DFT (PBE) gives cinnabar HgTe (remark: doubtful) an average electronic part of the relative permittivity of 14.24. In experiments on HgTe (phase not stated), the electronic permittivity is 14 (1.4e+18 carriers per cm³, 296 K, n-type, background value at plasma edge, in 22.4 kG field, infrared magnetoplasma reflection).
DFT-LDA gives Cd2 I1 P1 (R3m, No. 160) (remark: without LO-TO splitting) a maximum zone-center phonon frequency (no LO-TO splitting) of 305 cm⁻¹.
DFT (PBEsol) predicts that Ca2 I1 Sb1 (P3m1, No. 156) has a Hill shear modulus of 4.87 GPa, a VRH Young's modulus of 13.79 GPa, an elastic stiffness coefficient c11 of 43.92 GPa, an elastic stiffness coefficient c12 of 17.04 GPa and an elastic stiffness coefficient c13 of 18.82 GPa.
DFT (PBEsol) gives Hf3 O1 (R-3c, No. 167) (remark: doubtful) an electronic density of states near the Fermi level (within about 0.2 eV) of 0.318 states/eV per atom.
PET-OMat-S+D3(BJ) (machine-learned potential) predicts that a free-standing 2D crystal of B1 N1 has a mean 2D Young's modulus of 272.5 N/m.
r2SCAN meta-GGA predicts that NbTi3O8 (Pmm2) (+2.4% biaxial strain in the (010) plane, other dimensions held) has a strain energy of 17.14 meV/atom and a mean in-plane normal stress in the tension-positive convention of 6.533 GPa.
SevenNet-l3i5 (machine-learned potential) predicts that RuIr2NbO8 (Cmm2) (remark: without LO-TO splitting) has a maximum zone-center phonon frequency (no LO-TO splitting) of 721 cm⁻¹.
DFT (PBE) gives Pd1 Se1 (F-43m, No. 216) a ρ of 6.644 g cm⁻³, a mean NN distance of 2.469 Å, a unit-cell parameter a of 5.701 Å and a minimum pair distance r_min around Pd sites of 2.469 Å. Measurements on Pd1 Se1 (P42/m) find a density of 7.8 g/cm³.
r2SCAN meta-GGA gives CaF2-type CoSi2 an electronic density of states near the Fermi level (within about 0.2 eV) of 0.312 states/eV per atom and a ⟨vF⟩ of 8.175 10⁵ m/s.
PET-MAD-S 1.6+D3(BJ) (machine-learned potential) predicts that ordered Ga0.75Al0.25P0.25As0.75 (R3m, No. 160) (biaxial ε∥ = +1%, (0001) plane) has a volume per atom of 22.2 Å^3/atom.
DFT (PBE) predicts that rock-salt TiN (Fm-3m) (+0.5% uniaxial strain along [111]) (remark: without LO-TO splitting) has a maximum zone-center phonon frequency (no LO-TO splitting) of 503 cm⁻¹.
DFT (PBEsol) predicts that O6 Pb2 Sn1 Ti1 (Pmm2, No. 25) has a theoretical minimum vertical band gap of 1.860 eV.